DFT results

trigonal Sn3Ge3Si2 in P3m1, neutral antisite Sn on the Si sublattice (next to 1 Ge and 3 Sn), simulation box of 32 atoms; r2SCAN; near-Fermi-level density of states (DOS, window half-width ≈ 0.4 eV): 0.064 states/eV per atom